Computed values

SevenNet-0 (machine-learned potential) predicts that the (11-20) surface of ordered Mg<sub>0.5</sub>Cd<sub>0.5</sub>Se (#166) (film thickness 5.9 Å) has a γ<sub>surf</sub> of 0.63 J m⁻². PET-OMat-S+D3(BJ) (machine-learned potential) predicts that a neutral antimony vacancy (VSb) (next to 4 Se and 2 Te) in BiSb<sub>3</sub>Se<sub>3</sub>Te<sub>3</sub> (#1) (pure-element reservoirs, 30-atom supercell) has a defect formation enthalpy ΔH<sub>f</sub> of 1.49 eV. PBE+D3(BJ) gives a 2D sheet of claudetite I (arsenious oxide) (1-layer-thick film) an electron affinity χ of 1.81 eV. PBEsol predicts that the (10-10) surface of 2H-SiC (P63mc) (13.3 Å film, hydrogen-capped) has a surface formation energy with respect to the bulk and H<sub>2</sub> molecules of 0.012 J m⁻².